Computed values

[transition-state theory on r2SCAN+rVV10 (no better than guessing on published processes)] model Cu native oxide (Cu2O(100), [μ-OH] = 5.6 nm⁻²) vs. a-SiO2 ([OH] = 4.1 nm⁻²), initial uptake of bis(cyclopentadienyl)cobalt with no inhibitor, precursor partial pressure 10 Pa (remark: this method missed its lab check on sticking probabilities; first steps on ideal surfaces, not a film's selectivity; one patch of a glass that a learned potential made; the slab has a lower form; this approach missed its lab check on selectivity): log10 of the uptake rate on oxidised Cu over that on SiO2 (150 °C) = -4.1, log10 of the uptake rate on oxidised Cu over that on SiO2 (250 °C) = -3.7, log10 of the uptake rate on oxidised Cu over that on SiO2 (350 °C) = -3.2